Simulation summary

RPBE predicts that adsorbed CO on the distorted bare c-TaN(100) surface (molecularly adsorbed at 0.65 per nm²) (remark: the thin slab distorts; the surface is metastable, as it has a lower form; at best metastable, as a reacted form is lower in r2SCAN+rVV10; a bond of the surface opens) has a length of the shortest adsorbate-to-surface C-N bond of 1.20 angstrom.